DFT results

At the r2SCAN+rVV10 level, Y-substituted polar orthorhombic Hf0.5Zr0.5O2 with Y on 6.25% of cation sites and 1.56% of the O sites vacant to compensate it ((111) growth plane, -3% biaxial strain, disorder represented by a single quasi-random Hf15Zr15Y2O63 supercell) shows a mean Bader charge of Y of 2.23 e, a mean Bader charge of Hf of 2.72 e, a mean Bader charge of Zr of 2.68 e and a mean Bader charge of O of -1.36 e.

At the HSE06 on r2SCAN+rVV10 geometries level, a freestanding (011)-oriented monoclinic Hf0.5Zr0.5O2 (P21/c) thin film with a thickness of 8 cation layers (Hf/Zr alternating plane by plane, εxx = εyy = -1.5%, unpassivated) (remark: not checked against measurements; the k-mesh can miss a band edge) shows an electron affinity (from the bulk band edge, face with the higher vacuum level) of 2.56 eV and an electron affinity (from the bulk band edge, face with the lower vacuum level) of 2.42 eV.

At the r2SCAN on HSE06 geometries level, F on O's site next to a vacancy of In in bixbyite In2O3 (Ia-3) (charge -1, spin 1/2, on the In site with 6 O at a mean 2.19 Å, about C1 symmetry, nucleus: O with 4 In at 2.17 to 2.26 Å, 2.66 Å from the atom with the most spin) (remark: this charge is never the stable one; in a test radical the isotropic part was over 25% off the all-electron value) shows an isotropic ¹⁷O hyperfine coupling a of -15.4 MHz and an axial ¹⁷O hyperfine coupling b (A∥ = a + 2b) of -15.0 MHz.

At the HISS level, oxygen vacancy in amorphous indium–gallium–zinc oxide (In:Ga:Zn atomic ratio 1:3:6) (remark: a learned potential made the glass; not checked against measurements) shows a standard deviation over samples of the transition level (+2/0, between each charge's most stable site) of 0.15 eV.

According to DFT-LDA, P42/nmc tetragonal ZrO2 containing 3.12% strontium and 6.25% tantalum on the metal sites (zero external stress, random alloy modelled by one Zr29Ta2SrO64 SQS) (remark: not checked against measurements) has a calculated band gap (counting any defect levels) of 3.96 eV.

At the LAK on r2SCAN geometries level, an O atom (bonded to 1 In and 3 Zn; 3.53 Å from the defect) at an O vacancy holding two H (charge +2; as one H on metal and a hydroxyl; the missing O was bonded to 2 In and 2 Zn; nearest metals Zn at 1.8 Å, Zn at 2.3 Å, In at 2.5 Å, In at 2.6 Å and Zn at 2.8 Å) in amorphous indium-zinc oxide (1:3 In:Zn) (remark: such values missed their lab check; a learned potential made the glass) shows a quadrupole coupling C_Q of ¹⁷O of -2.39 MHz.

At the PBEsol on r2SCAN geometries level, a substitutional Mg impurity at the Si site in TaSi2 (P6_222) (Δμi ≤ 0 and vacancy E_f ≥ 0 as the only bounds on the rich limits, no limits from other compounds) (remark: not checked against measurements) shows a solution energy (Ta-rich, Mg from bulk Mg) of 0.63 eV and a solution energy (Si-rich, Mg from bulk Mg) of 1.50 eV.

According to r2SCAN meta-GGA, Ta on Ru's site at the I2 stacking fault on (0001) in Ru (P63/mmc) has a Bader charge of Ta (on the site nearest the fault plane) of 1.38 e, a distance from Ta to its nearest atom (on the site nearest the fault plane) of 2.695 Å, a Bader charge of Ta (far from the fault) of 1.40 e, a distance from Ta to its nearest atom (far from the fault) of 2.675 Å and a relaxation volume (far from the fault) of 4.2 Å³.

At the r2SCAN+rVV10 level, the reaction Ta-O + H2 → Ta-H + H-O of one molecule with one Ta-O bond in a-Ta2O5 (product structure from scission of a representative 2.02 Å bond in a 167° Ta–O–Ta bridge, target Ta originally bound to 6 O, departing O to 2 Ta) (remark: a learned potential made the glass; other bonds change too; reducing the cations instead may be far more favourable; the attacked bond doesn't fully break) shows a distance from the attacked Ta to the leaving O of 2.15 Å, a distance from the attacked Ta to the molecule's attacking H of 2.01 Å, a distance from the molecule's attacking H to the transferred H of 3.07 Å and a distance from the leaving O to the transferred H of 0.97 Å.

According to RPBE//rev-vdW-DF2, CH3C on a ScSi(010) surface terminated by both Sc and Si atoms (indexed with c < a < b) (remark: the same calculation in rev-vdW-DF2 missed its lab check) has a formation energy (against CH4(g) and H2(g)) of 2.70 eV.

At the transition-state theory on rev-vdW-DF2 with r2SCAN+rVV10's prefactor level, a single Ru adatom on monolayer MoS2 under 3% of biaxial tension (remark: the same calculation in r2SCAN+rVV10 missed its lab check on barriers) shows a rate per path of hopping in the easiest direction (25 °C) of 0.030 s⁻¹, a rate per path of hopping in the easiest direction (100 °C) of 21 s⁻¹, a rate per path of hopping in the easiest direction (250 °C) of 39000 s⁻¹ and a rate per path of hopping in the easiest direction (400 °C) of 2.5e+06 s⁻¹.

At the optB88-vdW//rev-vdW-DF2 level, MoSi2-type Ti2Zn (remark: not checked against measurements) shows a harmonic free energy of formation at 200 °C of -0.150 eV/atom, a harmonic free energy of formation at 300 °C of -0.148 eV/atom and a harmonic free energy of formation at 400 °C of -0.145 eV/atom.

According to ωB97M-V/SMD//B3LYP-D4, F⁻ attack on a Si(OH)3-OSiH3 cluster representing SiO2 with Si–O bond rupture in aqueous medium (microsolvated by 2 extra waters, 1 mol/L etchant, associative route) (remark: this method missed its lab check) has a Gibbs energy barrier at 25 °C (largest rise from the reactants or any minimum reached first) of 44.5 kJ/mol, a log10 of the Eyring rate per bond in s⁻¹ (25 °C, 1 mol/L of etchant) of 5.0 and a log10 of the second-order Eyring rate constant per bond in L mol⁻¹ s⁻¹ (25 °C, dilute limit) of 5.6.

According to DFT (PBEsol), polar orthorhombic Hf0.5Zr0.5O2 whose cation sites are 3.12% La and 3.12% Sc, with 1.56% of the O sites vacant to compensate (zero external stress, random alloy modelled by one Hf15Zr15LaScO63 SQS) (remark: not checked against measurements) has a mean optical permittivity of 5.30.

At the r2SCAN-D4//ωB97X-D3(BJ) level, the gas-phase dissociative ionization e⁻ + WCl(NH2) → W(NH2)⁺ + Cl + 2 e⁻ (remark: not checked against measurements; a ground state's spin is unsure) shows a thermochemical threshold energy at 0 K of 11.49 eV.

According to LAK ΔSCF on r2SCAN geometries, an In atom (with a share of the trapped electrons; neighbours O at 2.08, 2.11 and 2.12 Å; nearest metal In at 2.76 Å; 3.77 Å from the defect) at interstitial H (charge -1; as a hydroxyl; nearest metals Zn at 2.4 Å, Zn at 2.4 Å, Ga at 3.1 Å, In at 3.4 Å and Ga at 3.4 Å) in amorphous mixed oxide of indium, gallium and zinc in the atomic proportions 1:1:4 (remark: not checked against measurements; a learned potential made the glass; metals trap two of the electrons, and in HSE06 such forms are almost never as stable as charge +1; without the cell's charged background, about 0.2 eV higher per unit of positive charge) has a core-level In 3d binding-energy shift (relative to its element's mean in the defect-free film) of -0.41 eV.

According to PBEsol (partly with r2SCAN force constants) + T-matrix and Boltzmann transport, a substitutional Sn impurity at the Si site in 4H-SiC (P6_3mc) (4H, Si(h) site, neutral defects at 1×10²⁰ cm⁻³, directionally averaged) (remark: the same calculation in r2SCAN missed its lab check; from a small supercell, whose images affect the defect strongly) has a lattice thermal conductivity at 300 K (free paths limited by boundaries to 20 nm) of 25.4 W/(m K), a lattice thermal conductivity at 300 K (free paths limited by boundaries to 100 nm) of 53.7 W/(m K) and a lattice thermal conductivity at 300 K (free paths limited by boundaries to 1000 nm) of 86.1 W/(m K).

At the r2SCAN+rVV10 + harmonic transition-state theory on rescaled r2SCAN geometries and vibrations level, B hopping between interstitial positions in RhSi (Pnma) (∥ [100], fastest axis) (remark: not checked against measurements) shows a log10 of the diffusivity in m²/s (100 °C) of -19.0, a log10 of the diffusivity in m²/s (400 °C) of -13.4, a log10 of the diffusivity in m²/s (800 °C) of -10.8, an activation energy of diffusion (Arrhenius slope at 400 °C) of 0.94 eV and a log10 of the diffusion prefactor D0 in m²/s (400 °C) of -6.4.

At the r2SCAN + Boltzmann transport with a constant relaxation time level, HfGa (Pbcm) (r2SCAN-optimized geometry, lattice parameters a > b > c) (remark: this method missed its lab check on Hall coefficients for a constant mean free path; so anisotropic that a polycrystal's value can lie far from the mean) shows an ordinary weak-field Hall coefficient at 295 K (negative if electron-like) (field along a) of -5.98 ×10⁻¹⁰ m³/C, an ordinary weak-field Hall coefficient at 295 K (negative if electron-like) (field along b) of 2.75 ×10⁻¹⁰ m³/C, an ordinary weak-field Hall coefficient at 295 K (negative if electron-like) (field along c) of -3.98 ×10⁻¹⁰ m³/C and an ordinary weak-field Hall coefficient at 295 K (negative if electron-like) (averaged over directions) of -2.40 ×10⁻¹⁰ m³/C.

According to transition-state theory on rev-vdW-DF2//r2SCAN+rVV10, the reaction Ge2H6(g) → GeH3* + GeH3* (dissociative adsorption; the two halves go to facing atoms of two dimer rows) at whichever two nearby dimer atoms give the lowest path (bare Si and bare Si) on adsorbate-free Si(001)-(2×1) (periodic surface cell, 2.36 nm²) (remark: r2SCAN+rVV10 missed its lab check on barriers; a state with two lone dangling bonds may have a lower, spin-polarized form) has a log10 of the rate constant of crossing the barrier in s⁻¹ (from the adsorbed state, 800 °C) of 9.8 and a log10 of the rate constant of crossing the barrier in s⁻¹ (from the adsorbed state, 1000 °C) of 10.3.

According to HSE06 on r2SCAN geometries, Ga-site-doped GaAs (F-43m) with 8.1×10²⁰ Si atoms per cm³ (3.7% of that sublattice) (neutral dopants in a periodic supercell, undoped r2SCAN lattice parameters, without SOC) (remark: this method missed its lab check; the sampled k-points may miss some valleys) has a rise of the absorption edge (undoped host with as many electrons in jellium) of 0.783 eV, an optical effective mass (undoped host with as many electrons in jellium) of 0.202 m_e and a unscreened plasma energy (undoped host with as many electrons in jellium) of 2.36 eV.

At the r2SCAN+rVV10//rev-vdW-DF2 level, the reaction CH3N(CH2)CCH2* → CH2CN(CH2)CH2* + H* on Si-terminated NiSi2(111) (remark: not checked against measurements) shows a reaction energy (each species adsorbed separately) of 0.11 eV.

At the PBE0-D3(BJ)/SMD//B3LYP-D4 level, the aqueous cleavage of the Ga-O bond of Ga(OH)2(H2O)-OSn(OH)3 (a cluster model of an oxide of In, Ga, Zn or Sn, such as IGZO or ITO) by H2O2 (keeping its O-O bond) (3 additional explicit water molecules, 1 M etchant, pathway in which the metal first binds the incoming group) (remark: this method missed its lab check; includes the metal's uptake of water; the metal may hold too few waters; forms with a further bridge, which can be much lower, were left out) shows a Gibbs energy of the reactant complex relative to the separated reactants (25 °C) of -46.6 kJ/mol, a Gibbs energy of the first transition state relative to the separated reactants (Ga-O forms and H transfer, 25 °C) of -3.4 kJ/mol, a Gibbs energy of the intermediate relative to the separated reactants (with the bond whole and a new group other than water on the metal, 25 °C) of -52.4 kJ/mol, a Gibbs energy of the second transition state relative to the separated reactants (Ga-O breaks, 25 °C) of 4.7 kJ/mol and a Gibbs energy of the product complex relative to the separated reactants (25 °C) of -25.9 kJ/mol.

At the HSE06 on r2SCAN geometries level, an O atom (neighbours Ga at 1.85 Å (which has 4 O), Zn at 1.95 Å (4 O), Zn at 2.09 Å (4 O); H at 1.96 Å; 1.96 Å from the defect) at interstitial H (charge 0; as H on metal; nearest metals Zn at 1.7 Å, Ga at 2.4 Å, In at 2.7 Å, Zn at 2.8 Å and Ga at 2.9 Å) in amorphous InGaZnO4 (remark: a learned potential made the glass; the structure isn't a minimum in HSE06; this form is never the stable one in HSE06) shows a net s spin on the atom (in its PAW sphere) of 0.008 electrons and a net p spin on the atom (in its PAW sphere) of 0.116 electrons.